First-principles data

[DFT (r2SCAN)] Zr₈Se₃S (Imm2): near-Fermi-level density of states (DOS, window half-width ≈ 0.4 eV) = 0.554 states/eV per atom, frequency of the highest optical mode at Γ in the computed cell = 281.1 1/cm, enthalpy of mixing ΔH_mix from the P63/mmc end members Zr₂S and Zr₂Se = 6.281 meV per atom
[DFT-PBEsol] LiYAuTl (F-43m): frequency of the lowest Γ-point optical mode (negative values denote imaginary frequencies) = 102.0 1/cm
[PET-OMat-S (machine-learned potential)] ScY2N3 (Immm): bulk modulus B0 = 163 GPa
[PET-OMat-S (machine-learned potential)] HfTiMoNi (P4mm): G_Hill = 45.52 GPa, VRH Young's modulus = 124.3 GPa, c11 = 229.5 GPa, c12 = 141.0 GPa, c13 = 96.42 GPa, c33 = 255.2 GPa
[hybrid DFT (HSE06)] SrPdPt₂O₆ (Cmmm) (remark: without LO-TO splitting): highest optical phonon frequency at Γ = 721 1/cm
[PET-OMat-S (machine-learned potential)] Sc4PAs3 (Cmmm), +3% uniaxial strain along [010], other dimensions held (remark: without LO-TO splitting): highest optical phonon frequency at Γ = 280 1/cm
[DFT-PBEsol] SrCuSF (P4/nmm): c33 = 105.5 GPa, c44 = 44.07 GPa, ν (Hill average) = 0.286, polycrystalline longitudinal elastic wave velocity vl = 4.971 km/s, transverse acoustic velocity vT in polycrystalline form = 2.722 km/s, elastic Debye temperature θD = 356.3 K
[DFT-PBEsol] BaCaMo₂O₈ (I4̄): volume per atom = 14.6 A^3/atom
[hybrid DFT (HSE06)] NbRh₂Hg (I4/mmm): volume per atom = 15.7 A^3/atom
[DFT (LDA)] Mg₂PdO₄ (Cmmm): frequency of the lowest Γ-point optical mode (negative values denote imaginary frequencies) = 165.7 1/cm
[DFT-PBEsol] B3 BeS: total energy per atom referenced to the wurtzite (B4) structure = -5.78 meV per atom
[r²SCAN+D3(BJ)-ATM] YSeO₃F (P2₁/m), uniaxially strained by +1.5% along [100], zero transverse strain: static dielectric constant ε0 = 7.5